DFT (PBE) predicts that orthorhombic CdAlCrS4 (space group Imma, #74) has a magnetization M of 0.43 μB per atom.

r2SCAN meta-GGA gives the rhombohedral Ti4C3N (11-20) surface (space group R-3m, #166) (film thickness 6.0 Å) a work function Φ of 3.48 eV.

r2SCAN meta-GGA predicts that Hf2CN (space group Pmmn) has a density of electronic states g(E) within roughly 0.2 eV on either side of the Fermi level of 0.171 states/eV per atom.

DFT-LDA gives the rock salt cesium iodide (110) surface (film thickness 10.8 Å) (remark: doubtful: it includes the strain energy of another functional's geometry) a specific surface energy of 0.20 J/m^2.

r2SCAN meta-GGA predicts that the (100) surface of CuBiOTe (space group P4/nmm) (6.0 Å film) (remark: doubtful: it includes the strain energy of another functional's geometry) has a specific surface energy of 0.47 J/m^2.

PBE0@PBE gives the trigonal ZrSiC2 (11-20) surface (space group P3m1, #156) (film thickness 6.6 Å) an electron affinity χ of 3.04 eV.

PBE+D3(BJ) predicts that a 2D sheet of trigonal HfSSe (space group P3m1, #156) (4 monolayers) has a theoretical minimum direct band gap of 1.530 eV.

revPBE gives a thin (111)-oriented layer of cobalt (Co) (film thickness ~10 Å) a total density of states (TDOS) at EF of 1.341 states/eV per atom, a spin polarization ratio near the Fermi energy of -76.57 % and a largest single-site spin moment (m_max) of 1.784 μB.